Simulation summary

crystal	system	functional	remark	result
wurtzite Zn0.67Mg0.33O with Ge on 4.17% of the cation sites and compensating vacancies on 4.17% of the cation sites	stress-free, one quasi-random Zn28Mg16Ge2O48 cell, lowest unconstrained path found for polarization reversal in 48 formula units	DFT (PBEsol)	not checked against measurements	transition-state energy for polarization switching, relative to the initial polar state 24.8 meV per formula unit
wurtzite-structure Al₀.₇₅Sc₀.₂₅N containing 8.33 at.% magnesium and 8.33 at.% silicon relative to total cations	zero pressure, single Al₂₈Sc₁₂Si₄Mg₄N₄₈ SQS realization, uniform (no nucleation or domain walls) switching through the layered hexagonal structure	DFT (r2SCAN)	not checked against measurements	transition-state energy for polarization switching, relative to the initial polar state 137.8 meV per formula unit; energy of the polarization-reversed state with respect to the starting state, for a fixed dopant arrangement 13.6 meV per formula unit; spontaneous polarisation along c, taken as half the switched charge 115.4 μC/cm2
Sn-doped polar orthorhombic Hf₀.₅Zr₀.₅O₂ (Pca2₁) with Sn on 6.25% of cation sites	(111) thin film, 0% epitaxial strain, one Hf₁₅Zr₁₅Sn₂O₆₄ SQS supercell, lowest unconstrained path found for ferroelectric switching of 32 f.u.	r2SCAN+rVV10	not checked against measurements	transition-state energy for polarization switching, relative to the initial polar state 56.7 meV per formula unit
polar orthorhombic (Pca21) Hf₀.₅Zr₀.₅O₂ with Ga on 12.5% of the cation sites and compensating vacancies on 3.12% of the O sites	(111) thin film, +2% epitaxial strain, one Hf₁₄Zr₁₄Ga₄O₆₂ SQS supercell, lowest unconstrained path found for ferroelectric switching of 32 f.u.	HSE06 on r2SCAN+rVV10 geometries	not checked against measurements; the polar phase is strongly distorted	transition-state energy for polarization switching, relative to the initial polar state 66.1 meV per formula unit
polar orthorhombic HfO₂ (space group Pca2_1) with 3.12% of the cations replaced by Si and 3.12% by Ti	stress-free, single Hf₃₀SiTiO₆₄ special quasirandom structure, lowest-barrier path found without constraints for polarization reversal in 32 formula units	DFT (r2SCAN)	not checked against measurements	transition-state energy for polarization switching, relative to the initial polar state 30.1 meV per formula unit
polar orthorhombic (Pca21) Hf₀.₅Zr₀.₅O₂ with Ba on 3.12% of the cation sites and compensating vacancies on 1.56% of the O sites	(111) thin film, 0% epitaxial strain, one Zr₁₆Hf₁₅BaO₆₃ SQS supercell, lowest unconstrained path found for ferroelectric switching of 32 f.u.	r2SCAN+rVV10	not checked against measurements	transition-state energy for polarization switching, relative to the initial polar state 49.2 meV per formula unit
Ti-doped wurtzite ZnO with Ti on 4.17% of cation sites and charge-compensating vacancies on 4.17% of cation sites	stress-free, single Zn₄₄Ti₂O₄₈ special quasirandom structure, lowest-barrier path found without constraints for polarization reversal in 48 formula units	HSE06 on r2SCAN+rVV10 geometries	not checked against measurements	transition-state energy for polarization switching, relative to the initial polar state 34.2 meV per formula unit
wurtzite-structure Al₀.₆₇Sc₀.₃₃N containing 2.08 at.% magnesium and 2.08 at.% silicon relative to total cations	stress-free, single Al₃₀Sc₁₆SiMgN₄₈ special quasirandom structure, lowest-barrier path found without constraints for polarization reversal in 48 formula units	DFT (PBEsol)	not checked against measurements	transition-state energy for polarization switching, relative to the initial polar state 56.3 meV per formula unit
Zr-doped wurtzite ZnO with Zr on 4.17% of cation sites and charge-compensating vacancies on 4.17% of cation sites	stress-free, single Zn₄₄Zr₂O₄₈ special quasirandom structure, lowest-barrier path found without constraints for polarization reversal in 48 formula units	r2SCAN+rVV10	not checked against measurements	transition-state energy for polarization switching, relative to the initial polar state 68.4 meV per formula unit
wurtzite-type ZnO substituted with lithium on 8.33% of the cation sites and compensating oxygen vacancies on 4.17% of the oxygen sites	zero pressure, single Zn₄₄Li₄O₄₆ SQS realization, uniform (no nucleation or domain walls) switching through the layered hexagonal structure	HSE06 on r2SCAN+rVV10 geometries	not checked against measurements	transition-state energy for polarization switching, relative to the initial polar state 104.5 meV per formula unit
wurtzite-structure AlN containing 25 at.% magnesium and 25 at.% germanium relative to total cations	stress-free, single Al₂₄Mg₁₂Ge₁₂N₄₈ special quasirandom structure, lowest-barrier path found without constraints for polarization reversal in 48 formula units	r2SCAN+rVV10	not checked against measurements	transition-state energy for polarization switching, relative to the initial polar state 93.4 meV per formula unit
Pca2₁ ZrO₂ with an uncompensated oxygen-vacancy concentration of 3.12% of the O sublattice	(111) film at -2% biaxial strain, Zr32O62 cell, lowest unconstrained path found for polarization reversal in 32 formula units	DFT (LDA)	not checked against measurements; the path passes a structure below both polar states; a path that begins at a vacancy wasn't tried	transition-state energy for polarization switching, relative to the initial polar state 20.0 meV per formula unit
wurtzite-structure GaN containing 4.17 at.% beryllium and 4.17 at.% silicon relative to total cations	zero pressure, single Ga₄₄Be₂Si₂N₄₈ SQS realization, uniform (no nucleation or domain walls) switching through the layered hexagonal structure	r2SCAN+rVV10	not checked against measurements	transition-state energy for polarization switching, relative to the initial polar state 484.6 meV per formula unit; energy of the polarization-reversed state with respect to the starting state, for a fixed dopant arrangement -1.3 meV per formula unit; spontaneous polarisation along c, taken as half the switched charge 136.1 μC/cm2
polar orthorhombic HfO₂ (space group Pca2_1) with 6.25% of the cations replaced by Mg and 6.25% by W	stress-free, one Hf₂₈Mg₂W₂O₆₄ SQS, homogeneous ferroelectric reversal, oxygen shifting across the cation planes via the Pbcm phase	DFT (LDA)	not checked against measurements	transition-state energy for polarization switching, relative to the initial polar state 149.1 meV per formula unit; energy of the polarization-reversed state with respect to the starting state, for a fixed dopant arrangement 1.6 meV per formula unit; spontaneous polarisation along c, taken as half the switched charge 68.6 μC/cm2
polar orthorhombic (Pca21) Hf₀.₅Zr₀.₅O₂ with Sr on 3.12% of the cation sites and compensating vacancies on 1.56% of the O sites	(111) film, +2% biaxial strain, Zr₁₆Hf₁₅SrO₆₃ SQS cell, homogeneous polarization switching with polar and spacer layers interchanged	DFT (PBEsol)	not checked against measurements; another path to the same state is lower	transition-state energy for polarization switching, relative to the initial polar state 68.9 meV per formula unit
polar orthorhombic (Pca21) HfO₂ with Sr on 3.12% of the cation sites and compensating vacancies on 1.56% of the O sites	film orientation (001), biaxial strain +2%, one Hf₃₁SrO₆₃ SQS, switching path: uniform, via Pbcm, oxygen through the cation planes	DFT (r2SCAN)	not checked against measurements	transition-state energy for polarization switching, relative to the initial polar state 183.4 meV per formula unit; energy of the polarization-reversed state with respect to the starting state, for a fixed dopant arrangement 0.0 meV per formula unit; spontaneous polarisation along c, taken as half the switched charge 71.2 μC/cm2